compound, symmetry, case, theory, result
C14H9I, Pnma, -, r2SCAN+D3(BJ), longest H bond length in the first coordination shell 1.084 Å
C16H11BrO, "P2_1/c, No. 14", at 1 GPa, HSE06+D3, longest H bond length in the first coordination shell 1.095 Å; dilatation ΔV/V -7.342 %
C20H14N2S6, P21/c, at 1.5 GPa, r2SCAN+D3(BJ), longest H bond length in the first coordination shell 1.087 Å; dilatation ΔV/V -8.091 %
C20H16Br2, P-1, -0.8% biaxial strain in the (001) plane, HSE06+D3, longest H bond length in the first coordination shell 1.086 Å; strain perpendicular to the (001) plane 0.224 %
C2H6N10O2, "P-1, No. 2", at 6 GPa, r2SCAN+D3(BJ), longest H bond length in the first coordination shell 1.053 Å; dilatation ΔV/V -14.87 %
C18H14O2S2, "P-1, No. 2", at 2 GPa, r2SCAN+D3(BJ), longest H bond length in the first coordination shell 1.108 Å; dilatation ΔV/V -10.44 %
C16H8F6O6S2, "P-1, No. 2", at 0.5 GPa, HSE06+D3, longest H bond length in the first coordination shell 1.081 Å; dilatation ΔV/V -3.797 %
C6H4ClNO2, P1, at 4 GPa, r2SCAN+D3(BJ), longest H bond length in the first coordination shell 1.083 Å; dilatation ΔV/V -15.39 %
C18H4F4N4S4, "P-1, No. 2", at 3 GPa, HSE06+D3, longest H bond length in the first coordination shell 1.080 Å; dilatation ΔV/V -14.47 %
La4HF3Cl8, "Imm2, No. 44", at 1.5 GPa, HSE06+D3, longest H bond length in the first coordination shell 2.372 Å; dilatation ΔV/V -6.400 %
C16H22N2O4S, P1, at 2 GPa, rVV10, longest H bond length in the first coordination shell 1.099 Å; dilatation ΔV/V -10.34 %
C8H6I4, "P-1, No. 2", at 4.5 GPa, r2SCAN+D3(BJ), longest H bond length in the first coordination shell 1.083 Å; dilatation ΔV/V -18.51 %